Calculated properties

compound; symmetry; case; theory; minimum surface energy among (001) terminations at the S-rich end of the chemical potential range [J/m2]
Zr4C3S; P63/mmc; face: (0 0 1), rich: S; r2SCAN; 1.49